First-principles data

compound; symmetry; system; theory; remark; specific surface energy [J m-2]
(100)-oriented orthorhombic perovskite CaVO3 surface; -; -; DFT (r2SCAN); -; 1.3
(10-10)-oriented K3Na3Ge4O surface; P63mc; -; DFT (r2SCAN); perhaps lowered by a distortion; 0.3
(111)-oriented chalcopyrite zinc tin nitride surface; I-42d; -; DFT (r2SCAN); may be polar; 1.7
alumotantite (aluminum tantalate); -; (001) facet; DFT (r2SCAN); -; 1.4
Cu2ZnSnS4 (CZTS); I-4; (112) facet; DFT (r2SCAN); may be polar; 0.5
(101)-oriented CsVO2Cl2 surface; Pnma; -; r2SCAN+rVV10; -; 0.2
(20-1)-oriented Rb2MgZn2Si2H10 surface; C2/m; -; DFT (r2SCAN); perhaps lowered by a distortion; 0.2
(12-32)-oriented YPt7O15F surface; R3; -; DFT (r2SCAN); -; 1.4
(02-21)-oriented KAg3GaTa3O12 surface; R-3; -; DFT (r2SCAN); -; 0.8
Ti4InAlN2; Pmmn; (001) surface; DFT (r2SCAN); -; 1.6
Li12Nb2Sb2O15(O2); Cm; (010) surface; DFT (r2SCAN); -; 0.9
(0001)-oriented CsY3Te4 surface; R-3m; another cut; r2SCAN+rVV10; -; 0.6
(01-11)-oriented CaZn2P2 surface; P-3m1; -; DFT (r2SCAN); -; 0.6
(112)-oriented BaAu3Ga4 surface; P4/mmm; -; DFT (r2SCAN); -; 0.8
(111)-oriented Hf2TiGe2 surface; P4/mbm; -; DFT (r2SCAN); -; 2.0
(011)-oriented Zr35TiNi11BiN12 surface; Pmm2; no spin; DFT (r2SCAN); -; 1.9
(01-12)-oriented AlTiO3 surface; R32; -; DFT (r2SCAN); -; 1.5
zircon-type ScVO4; I41/amd; (310) surface; DFT (r2SCAN); -; 0.8
(010)-oriented Y3Ni2RhSb3 surface; Imm2; no spin; DFT (r2SCAN); -; 1.2
(010)-oriented TiIrO4 surface; Cmmm; -; DFT (r2SCAN); -; 1.1
Ba5SrIn4O12; Cmmm; (101) surface; DFT (r2SCAN); -; 0.9
(10-11)-oriented Lu6MgPt7 surface; R-3; -; DFT (r2SCAN); -; 1.4
(1-10)-oriented Li11InMo6O24 surface; P1; -; DFT (r2SCAN); -; 0.4
telluropalladinite (Pd9Te4); -; (110) facet; RPBE; -; 0.4
(102)-oriented In2SnSe surface; I-42d; -; r2SCAN+rVV10; -; 0.5
(01-13)-oriented TbCuAuAs2 surface; P3m1; -; DFT (r2SCAN); -; 0.6
LiInTe2 (lithium indium telluride); Pna21; (120) facet; DFT (r2SCAN); -; 0.3
(010)-oriented Ca6HfO8 surface; Fmmm; -; DFT (r2SCAN); -; 0.9
RaCO3 (radium carbonate); Pbcm; (010) facet; r2SCAN+rVV10; -; 0.3
(100)-oriented LiMg2InTe4 surface; I-4; -; r2SCAN+rVV10; -; 0.7
(010)-oriented BaCu3Al2 surface; Cmmm; -; DFT (r2SCAN); -; 0.7
(101)-oriented chalcopyrite-type zinc germanium phosphide surface; -; -; DFT (r2SCAN); -; 0.9